| compound | symmetry | theory | conduction-band effective mass [m_0] |
|---|---|---|---|
| Li2BaS2 | I4/mmm | r2SCAN | 0.60 |
| BiPbO2F | #156 | r²SCAN+rVV10 | 0.44 |
| AgLa5Se8 | #82 | r²SCAN+rVV10 | 0.83 |
| ZnMgBaO3 | #63 | r2SCAN | 0.35 |
| C10H20Cl3NbO2 | P-1 | r²SCAN+rVV10 | 45.00 |
| V2Rb3Cl2F5 | #139 | r²SCAN+U | 2.30 |
| AuKO2 | #63 | r2SCAN | 1.20 |
| RbFeC2O6 | #148 | r²SCAN+U | 7.60 |
| PbO | #42 | r²SCAN+rVV10 | 0.48 |
| CsPuTe2 | R-3m | r²SCAN+rVV10 | 9.40 |
| CrYbTeO6 | #163 | r²SCAN+U | 39.00 |
| C17H8Fe2O5 | #2 | r²SCAN+rVV10 | 15.00 |
| CrRbH2F6 | #15 | r²SCAN+U+rVV10 | 27.00 |
| Au2Sb3Xe2F19 | P-1 | r²SCAN+rVV10 | 19.00 |
| C15H10ClNO2 | P-1 | r²SCAN+rVV10 | 6.60 |
| PtCs5O2Se | #123 | r²SCAN+rVV10 | 7.80 |